Computed values

- monoclinic In2GaAl2Sb5 (Cm, No. 8), Ge incorporated on the Al sublattice (Ge_Al) (site 1 of 2), site fraction 1/6: DFT-PBE (remark: doubtful) substitutional energy 0.8 eV